Computed values

When the (10-10) surface of Hf3Co2Au3 (P-62m) (12.0 Å film) is calculated with HSE12s (remark: doubtful: it includes the strain energy of another functional's geometry), the specific surface energy is 2.5 J/m^2.
We ran DFT-LDA on the Ga5NP3As(11-20) surface (R3m, no. 160) (3.8 Å film) (remark: doubtful: it includes the strain energy of another functional's geometry) and found that its specific surface energy is 0.6 J/m^2.
When the Ba2NF(10-10) surface (R-3m, no. 166) (10.2 Å film) is calculated with r2SCAN meta-GGA, the specific surface energy is 0.8 J/m^2.
When the (001) surface of titanium ruthenium arsenide (Ti5Ru6As) (Immm, no. 71) (6.4 Å film) is calculated with DFT (PBEsol), the specific surface energy is 2.9 J/m^2.
When the intermetallic NiCuAl2(110) surface (Fm-3m, no. 225) (4.1 Å film) is calculated with PET-OMat-S (machine-learned potential), the specific surface energy is 1.3 J/m^2.
We ran DFT (PBEsol) on the (11-20) surface of Y2TeS (R3m) (9.9 Å film) and found that its specific surface energy is 1.1 J/m^2.
We ran DFT (PBEsol) on the intermetallic PtNi2Cu3(010) surface (Cm, no. 8) (3.9 Å film) and found that its specific surface energy is 2.2 J/m^2.
We ran r2SCAN meta-GGA on the tritin tetroxide(100) surface (Pbam, no. 55) (10.9 Å film) (remark: doubtful: it includes the strain energy of another functional's geometry) and found that its specific surface energy is 0.3 J/m^2.
When the (100) surface of PuPt2Si2 (P4/nmm) (8.4 Å film) is calculated with SOGGA (remark: not the ground state; doubtful: it includes the strain energy of another functional's geometry), the specific surface energy is 1.6 J/m^2.
When the sodium tetraiodoaluminate(100) surface (I-4, no. 82) (14.3 Å film) is calculated with HISS+SOC (remark: doubtful: it includes the strain energy of another functional's geometry), the specific surface energy is 0.0 J/m^2.
We ran PET-OMat-S (machine-learned potential) on the (11-20) surface of barium palladium copper phosphide (Ba2Pd6CuP) (R-3m, no. 166) (13.6 Å film) and found that its specific surface energy is 0.8 J/m^2.
We ran optPBE-vdW on the (11-20) surface of InBi (P-6m2) (8.6 Å film) (remark: doubtful: it includes the strain energy of another functional's geometry) and found that its specific surface energy is 0.4 J/m^2.
We ran MACE-MPA-0 (machine-learned potential) on the (100) surface of BaMnFeP2 (I-4m2) (3.8 Å film) and found that its specific surface energy is 1.2 J/m^2.
We ran DFT-LDA on the (001) surface of gold mercury sulfide (AuHgS) (C2/m, no. 12) (12.9 Å film) (remark: doubtful: it includes the strain energy of another functional's geometry) and found that its specific surface energy is 0.7 J/m^2.
When the (100) surface of thulium palladium silicide (TmPd2Si2) (I4/mmm, no. 139) (6.1 Å film) is calculated with MACE-MPA-0 (machine-learned potential), the specific surface energy is 1.4 J/m^2.
We ran SevenNet-l3i5 (machine-learned potential) on the Sr2TiO3F2(100) surface (P4/nmm, no. 129) (3.8 Å film) and found that its specific surface energy is 0.4 J/m^2.
We ran r²SCAN+rVV10 on the intermetallic NiAuIn4(101) surface (P4/mmm, no. 123) (3.7 Å film) and found that its specific surface energy is 0.9 J/m^2.
When the Mg2GeSiO6(010) surface (P21/c, no. 14) (5.0 Å film) is calculated with rigid-ion Morse (force field), the specific surface energy is 1.6 J/m^2.
When the (11-20) surface of Zr3NbC2N2 (P-6m2) (7.9 Å film) is calculated with HISS (remark: doubtful: it includes the strain energy of another functional's geometry), the specific surface energy is 3.2 J/m^2.
We ran PET-MAD-S 1.6 (machine-learned potential) on the intermetallic Ta5Mo4Pt(101) surface (P4/mmm, no. 123) (9.5 Å film) and found that its specific surface energy is 3.2 J/m^2.
We ran r2SCAN meta-GGA on the (010) surface of mercury zinc telluride (HgZn3Te4) (Cm, no. 8) (4.4 Å film) and found that its specific surface energy is 0.2 J/m^2.
We ran DFT (PBEsol) on the VGe2O6(001) surface (C2/c, no. 15) (7.8 Å film) and found that its specific surface energy is 1.3 J/m^2.
We ran r2SCAN meta-GGA on the intermetallic Cu3ZnAl2(001) surface (Imma, no. 74) (12.5 Å film) and found that its specific surface energy is 1.1 J/m^2.
We ran HSEsol on the (11-20) surface of titanium molybdenum carbide (Ti3MoC4) (R-3m, no. 166) (4.6 Å film) (remark: doubtful: it includes the strain energy of another functional's geometry) and found that its specific surface energy is 4.0 J/m^2.
When the intermetallic W2Co(101) surface (I4/mcm, no. 140) (11.1 Å film) is calculated with SevenNet-l3i5 (machine-learned potential), the specific surface energy is 3.9 J/m^2.
When the intermetallic FeRh4(101) surface (I4/mmm, no. 139) (7.9 Å film) is calculated with MACE-MPA-0 (machine-learned potential) (remark: not the ground state), the specific surface energy is 2.3 J/m^2.
When the Ba4SiGe(11-20) surface (R-3m, no. 166) (11.1 Å film) is calculated with DFT (PBEsol), the specific surface energy is 0.5 J/m^2.
We ran HSE06 hybrid DFT on the intermetallic Mg5Pt2(001) surface (C2/c, no. 15) (7.5 Å film) (remark: doubtful: it includes the strain energy of another functional's geometry) and found that its specific surface energy is 1.2 J/m^2.
We ran DFT (PBEsol) on the CdCoOS(101) surface (P4/nmm, no. 129) (10.2 Å film) and found that its specific surface energy is 0.7 J/m^2.
We ran HSE12s on the yttrium monocarbide(010) surface (C2/m, no. 12) (5.2 Å film) (remark: doubtful: it includes the strain energy of another functional's geometry) and found that its specific surface energy is 1.4 J/m^2.
When the (010) surface of Ba2N2At (C2/c) (6.6 Å film) is calculated with rev-vdW-DF2 (remark: doubtful: it includes the strain energy of another functional's geometry), the specific surface energy is 0.5 J/m^2.
When the GaAl2P2Sb(100) surface (I-4m2, no. 119) (6.0 Å film) is calculated with r2SCAN meta-GGA, the specific surface energy is 0.8 J/m^2.